Calculated properties

- amorphous HfO₂ surface bearing 6.7 OH groups per nm², bis(cyclopentadienyl)dihydridomolybdenum adsorbed, simulation cell cross-section 1.19 nm²: r2SCAN+rVV10 (remark: one patch of a glass that a learned potential made) adsorption-induced change in cell dipole moment, positive with the positive end outward 0.38 e Å, zero-point correction to the adsorption energy, ΔE_ZPE 0.02 eV, ΔS_ads (harmonic, 250 °C, 1 bar) -182 J/(mol K)
- α-cristobalite SiO₂(101) with a surface NH₂ density of 4.9 nm⁻², tetrakis(ethylmethylamido)hafnium adsorbed, simulation cell cross-section 1.63 nm²: r2SCAN+rVV10 (remark: the slab has a lower form; the surface is metastable, as it has a lower form) adsorption-induced change in cell dipole moment, positive with the positive end outward -0.62 e Å, zero-point correction to the adsorption energy, ΔE_ZPE 0.07 eV, ΔS_ads (harmonic, 250 °C, 1 bar) -259 J/(mol K)